First-principles data

The (0001) surface of TiSi2 (P6222) (C40 structure, 19.7 Å slab, relaxed in the 1×1 cell, cut between atomic planes 2.19 Å apart, with Ti and Si outermost on both sides, for the Ti atom 2.21 Å below the outermost atom) was studied in r2SCAN, where its vertical shift from the bulk lattice site (positive towards the vacuum) equals 0.00 Å, its magnitude of the lateral shift from the unrelaxed bulk position equals 0.00 Å, its net Bader charge equals 1.22 e and its closest Ti-Si contact equals 2.553 Å. Within r2SCAN, a (110) slab of cubic GaN (gallium(III) nitride) (F-43m) (bulk cleaved between layers separated by 1.59 Å, 19.1 Å slab with Ga and N in each terminating layer, 1×1 in-plane cell, outermost N after relaxation) is found to have a vertical shift from the bulk lattice site (positive towards the vacuum) of 0.02 Å, a magnitude of the lateral shift from the unrelaxed bulk position of 0.01 Å, a net Bader charge of -1.53 e and a closest N-Ga contact of 1.842 Å. A (111) slab of cubic MgO (magnesia) (Fm-3m) (O termination, O site 2.18 Å deeper than the outermost atom, 17.0 Å slab with Mg-terminated back face, cleaved at a 1.21 Å interplanar gap, geometry optimized with 1×1 periodicity) was studied in r2SCAN (remark: may depend on the slab's thickness), where its vertical shift from the bulk lattice site (positive towards the vacuum) equals -0.05 Å, its magnitude of the lateral shift from the unrelaxed bulk position equals 0.00 Å, its net Bader charge equals -1.61 e, its closest O-Mg contact equals 2.067 Å and its atomic moment μat equals 0.09 μB. Within r2SCAN, a (10-14) slab of hexagonal AlN (aluminum nitride) (P6_3mc) (w-type structure, 18.1-Å slab, 1×1 relaxed cell, cleavage between planes 0.38 Å apart, Al outermost at both surfaces, single face, Al atom 0.42 Å under the surface-most atom) (remark: the clean faces are a reconstruction, which may need heat to form; may depend on the slab's thickness) is found to have a vertical shift from the bulk lattice site (positive towards the vacuum) of 0.16 Å, a magnitude of the lateral shift from the unrelaxed bulk position of 1.79 Å, a net Bader charge of 2.34 e, a closest Al-N contact of 1.795 Å and an atomic moment μat of 0.00 μB. cubic TiPt3 (111) (Pm-3m) (L1₂, 15.8 Å slab, relaxed 1×1 cell, cleaved between planes 2.26 Å apart, mixed Pt–Ti termination on both faces, Ti atom 2.05 Å below the top atom) was studied in r2SCAN, where its vertical shift from the bulk lattice site (positive towards the vacuum) equals 0.23 Å, its magnitude of the lateral shift from the unrelaxed bulk position equals 0.00 Å, its net Bader charge equals 1.69 e and its closest Ti-Pt contact equals 2.582 Å. A kink in the close-packed steps (A and B in turn) on the (0001) surface of hexagonal Ti (titanium) (P6_3/mmc) (vicinal model: unreconstructed (-1 3 -2 18), interkink distance = 7.2 Å, terrace width = 9.0 Å, A and B steps averaged, Ti site average for coordination 6 within 3.41 Å) was studied in PBEsol, where its outward relaxation perpendicular to the vicinal surface relative to the bulk-terminated position equals -0.23 Å, its average change from bulk in the lengths of bonds to neighboring atoms equals -3.8 % and its εd − EF (occupied states only) equals -0.93 eV. Within PBEsol, the step along [1-10] on the (110) surface of MoSi2 (molybdenum disilicide) (unreconstructed single-layer step, C11b structure, vicinal (3 3 -2) (terrace width 11.7 Å), third most stable PBEsol edge termination at mid chemical potentials, edge atom of lowest coordination is Mo (5 neighbours), 1 fewer Si atom per period than the stoichiometric crystal and terraces, site: Mo with coordination 5 within 3.13 Å) is found to have an outward relaxation perpendicular to the vicinal surface relative to the bulk-terminated position of -0.12 Å, an average change from bulk in the lengths of bonds to neighboring atoms of -4.0 % and an εd − EF (occupied states only) of -1.95 eV. Within r2SCAN, a (210) slab of cubic CoSi2 (cobalt disilicide) (Fm-3m) (fluorite-type structure, 15.4 Å slab relaxed in a 1×1 cell, cut between atomic planes 0.59 Å apart, Co-terminated on one side and Si on the other, on the Co-terminated side, Co atom 0.70 Å below the outermost atom) (remark: r2SCAN probably overstates the clean faces' magnetism) is found to have a vertical shift from the bulk lattice site (positive towards the vacuum) of 0.00 Å, a magnitude of the lateral shift from the unrelaxed bulk position of 0.19 Å, a net Bader charge of -1.10 e and a closest Co-Si contact of 2.176 Å.